Simulation summary

crystal & space group & functional & energy of mixing from Cd2PAt and Cd2AsAt in the I-42d structure [meV/atom] \\
\hline
Cd4AsPAt2 & I-4 & SCAN & 0.954 \\